crystal; space group; case; method; result
trigonal RbKCd2P2; P-3m1, trigonal; -; hybrid DFT (HSE06); calculated smallest valence-to-conduction band gap at the same k-point 1.021 eV
rhombohedral Cd4S2SeTe; R3m, rhombohedral; ε_[1-100] = -0.75%, uniaxial; mBJ; calculated smallest valence-to-conduction band gap at the same k-point 1.124 eV
tetragonal Ag2GaBO4; I-4, tetragonal; (001) biaxial strain, ε = +1.5%; PBEsol+D3; calculated smallest valence-to-conduction band gap at the same k-point 0.677 eV
NS2O; P-1; at 2 GPa; rMS-RPBEl; calculated smallest valence-to-conduction band gap at the same k-point 2.394 eV
trigonal Cd2Hg2Se3Te; P3m1, trigonal; -; N12-SX; calculated smallest valence-to-conduction band gap at the same k-point 0.231 eV
CuAu-ordered GaAlN2; -; -; HSEsol; calculated smallest valence-to-conduction band gap at the same k-point 4.123 eV
tetragonal CuGa3P2Te2; P-4m2, tetragonal; -; HISS; "calculated smallest valence-to-conduction band gap at the same k-point 1.464 eV; harmonic average of the effective mass of holes over crystal directions 0.266 m₀"
tetragonal LaBi2O4Br; P4/mmm, tetragonal; ε_[100] = +1.6%, uniaxial; WC; calculated smallest valence-to-conduction band gap at the same k-point 1.192 eV
trigonal SnMgTe2; P3m1, trigonal; -; hybrid DFT (HSE06); calculated smallest valence-to-conduction band gap at the same k-point 0.429 eV
trigonal Ba3Mg2Cu2P4; P-3m1, trigonal; same cell size and shape as Ba3Mg2Cu2As4; GW (G0W0 from r2SCAN); calculated smallest valence-to-conduction band gap at the same k-point 1.229 eV
Tl2Pb2S3; C2/m; +2% biaxial strain in the (001) plane; hybrid DFT (HSE06); calculated smallest valence-to-conduction band gap at the same k-point 1.320 eV
cubic Mg6GeO8; Fm-3m, cubic; (001) biaxial strain, ε = -1.5%; r2SCAN0; calculated smallest valence-to-conduction band gap at the same k-point 7.488 eV
rhombohedral Na2MgHgF6; R3, rhombohedral; ε_[1-100] = +0.5%, uniaxial; AK13; calculated smallest valence-to-conduction band gap at the same k-point 4.410 eV
tetragonal AlBP2; P-4m2, tetragonal; P = 8 GPa; TPSSh; calculated smallest valence-to-conduction band gap at the same k-point 1.271 eV
Sb2S5; C2/c; -; r2SCAN0; calculated smallest valence-to-conduction band gap at the same k-point 1.966 eV
monoclinic In3GaAlP5; Cm, monoclinic; P = 2 GPa; DD-RSH-CAM; calculated smallest valence-to-conduction band gap at the same k-point 2.158 eV